DFT results

formula & space group & system & theory & remark & net magnetization [Bohr magnetons per atom] \\
\hline
MgYCo4 & F-43m & - & r²SCAN-L & - & 0.80 \\
NdAlH6 & R-3m & - & PBEsol+SOC & - & 0.37 \\
(110)-oriented Fe2Pd3Au surface & P4/mmm & 7.7 Å slab & DFT-LDA & - & 1.18 \\
ZrMn2B2 & I4/mmm & - & r2SCAN meta-GGA & - & 0.72 \\
(11-20)-oriented Ti2FeCoSb2 surface & R3m & 6.2 Å slab & GGA-PBEsol & doubtful: the smearing may have much effect on the result & 0.17 \\
YHfSb & - & (100) thin film, ~8 Å thick, indexed on the ordered crystal's axes, outermost Y replaced by Gd & HSE06 hybrid DFT & - & 1.38 \\
MoO2 & - & (111) film, about 8 Å thick & WC & - & 0.66 \\
Fe3Al2 & Fdd2 & - & r2SCAN meta-GGA & - & 1.41 \\